Computed values

[r2SCAN] Hf2ZrTa3Ti6 (space group Cmmm), in the unit cell of Hf2ZrTa3Mn6: mean distance to the closest neighbouring atom = 2.645 Å, mean Ti-site bond distance (CN = 14) = 2.864 Å
[PBEsol] NbPtIr4 (space group F-43m): bulk modulus B0 = 307 GPa
[PBEsol] In2AlAsSb2 (space group P3m1), biaxially strained by +2% in the (0001) plane: lowest Γ-point phonon frequency excluding acoustic modes (imaginary reported as negative) = 24.53 cm-1
[HSE06] ZrNi2P2 (space group I4/mmm) (remark: without LO-TO splitting): maximum zone-center phonon frequency (no LO-TO splitting) = 487 cm-1
[vdW-DF-C09] PbCO2Cl (space group C2/m), +1% biaxial strain in the (010) plane: average volume per atom = 16.3 Å3/atom
[HSE06] MgZnHf4In6 (space group C2/m): heat of formation = -0.23 eV per atom
[LDA] Mg5ZnTeS2Se3 (space group P1): harmonic average of the effective mass of holes over crystal directions = 0.539 mₑ, energy of mixing ΔE_mix (reference states: Mg5ZnS3Se3 and Mg5ZnTe3Se3, both in space group R3) = -0.421 meV/atom
[r2SCAN] Ge5Si (space group I-4m2) (remark: doubtful: two programs disagree under PBEsol): lattice thermal conductivity in the c direction at 300 K = 38.48 W/(m·K)
[LDA] Zr2PdN (space group P63/mmc) (remark: doubtful: it includes the strain energy of another functional's geometry): heat of formation = -1.28 eV per atom
[PBEsol] PoGa2Te4 (space group I4/m): calculated bandgap energy = 0.86 eV
[MACE-MPA-0 (machine-learned potential)] Au3Cu5 (space group Cmmm), biaxially strained by +2.4% in the (001) plane: average volume per atom = 14.6 Å3/atom
[r2SCAN] Cu2HgSiSeTe3 (space group Cm): lowest Γ-point phonon frequency excluding acoustic modes (imaginary reported as negative) = 31.37 cm-1
[PBE0] ordered Mo0.5W0.5O3 (space group Cmm2) (remark: doubtful: the cell and its end members may not have kept one structure): energy of mixing ΔE_mix (reference states: WO3 and MoO3, both in space group P-421m) = 4.673 meV/atom
[LDA] Nb3Rh (space group P4/mmm): N(E) within ~0.2 eV of EF = 0.870 states/eV per atom, ⟨vF⟩ = 3.911 10⁵ m/s, relative energy vs. the Pm-3n polymorph = 44.62 meV/atom
[PBEsol] GaIn3P4 (space group Pmn21): average volume per atom = 23.9 Å3/atom
[PET-MAD-S 1.6 (machine-learned potential)] MoNi (space group Pmma) (remark: without LO-TO splitting): maximum zone-center phonon frequency (no LO-TO splitting) = 261 cm-1
[r2SCAN] CdMg3ZnS2Te3 (space group Cm), biaxially strained by -2.4% in the (001) plane: lowest Γ-point phonon frequency excluding acoustic modes (imaginary reported as negative) = 41.94 cm-1, orientationally averaged electronic relative permittivity εr,∞ = 5.436, directionally averaged long-wavelength refractive index = 2.332
[PBEsol] Ti3Al2 (space group R-3m): average volume per atom = 16.1 Å3/atom
[r2SCAN] GaAl4AsSb4 (space group R3m) (remark: without LO-TO splitting): maximum zone-center phonon frequency (no LO-TO splitting) = 358 cm-1
[r2SCAN] Sr3Sc2Li2O5Se2 (space group I4/mmm): heat of formation = -2.91 eV per atom
[PBEsol] rutile tin dioxide (space group P42/mnm): calculated Eg (direct) = 0.918 eV [measured: band gap = 3.6 eV (bulk)]
[N12] MgInP (space group P3m1): N(E) within ~0.2 eV of EF = 0.160 states/eV per atom, ⟨vF⟩ = 7.196 10⁵ m/s
[HSE06] ordered CaS0.5Se0.5 (space group R-3m), biaxially strained by +1.5% in the (0001) plane: calculated bandgap energy = 3.19 eV
[BEEF-vdW] Al2TaC3 (space group P-3m1), +2% biaxial strain in the (10-10) plane: lowest Γ-point phonon frequency excluding acoustic modes (imaginary reported as negative) = -48.11 cm-1
[r²SCAN+SOC] NaLi2F3 (space group Immm): heat of formation = -3.05 eV per atom
[HSE06] Cs2Cd2SPo2 (space group C2/m): calculated Eg (direct) = 1.740 eV
[SevenNet-l3i5 (machine-learned potential)] Rb2CaPbO4 (space group P2/m): bulk modulus B0 = 65 GPa
[HSE06] Sc6Al2CN (space group Fm-3m), -1.2% uniaxial deformation along [111]: calculated bandgap energy = 0.00 eV
[GAM] MgZn3Se3Te (space group Amm2), biaxially strained by +1.5% in the (001) plane: calculated bandgap energy = 1.09 eV
[BLYP] trinickel silicide (space group I4/mmm): N(E) within ~0.2 eV of EF = 0.567 states/eV per atom, ⟨vF⟩ = 4.099 10⁵ m/s
[SevenNet-l3i5 (machine-learned potential)] V4C2PS (space group P-6m2): average volume per atom = 11.2 Å3/atom
[r2SCAN] ordered Sn0.2Si0.4Ge0.4 (space group Cm): calculated bandgap energy = 0.46 eV